Calculated properties

Substitutional Ge on the Sn site (Ge_Sn) in TiV5Sn2 in #115 (site fraction 1/8) was studied in r2SCAN, where its density of states within about 0.4 eV of the Fermi energy equals 1.273 states/eV per atom.

Within vdW-DF2, a neutral Cu monovacancy (VCu) (next to 4 Ag and 8 Cu) in Ag2Cu3 in #84 (simulation box of 30 atoms) is found to have a density of states within about 0.4 eV of the Fermi energy of 0.278 states/eV per atom.

Substitutional Hg on the Cu site (HgCu) in Cu2B2S3Se in #5 (site fraction 1/8) was studied in r2SCAN, where its lattice parameter a equals 10.39 Å, its b-axis length equals 5.074 Å, its c-axis lattice parameter equals 5.236 Å, its average distance from the dopant site to its 4 nearest neighbors equals 2.579 Å and its per-atom volume change ΔV/V_0 equals 3.091 %.

Within WC, Nb3Mo9Al4 in #115 is found to have a density of states within about 0.4 eV of the Fermi energy of 0.570 states/eV per atom.